r2SCAN+D3(BJ) gives a sheet of ZrTi2SnSe8 (C2/m) (2 layers) (remark: doubtful: the cells may differ in a second way, such as a distortion that only some of them made, so their differences needn't come from the stated change) a near-Fermi-level density of states (DOS, window half-width ≈ 0.2 eV) of 0.103 states/eV per atom.
r2SCAN+SOC gives the (11-20) surface of Ti4RuAlN2 (P-6m2) (5.9 Å film) a near-Fermi-level density of states (DOS, window half-width ≈ 0.2 eV) of 0.596 states/eV per atom.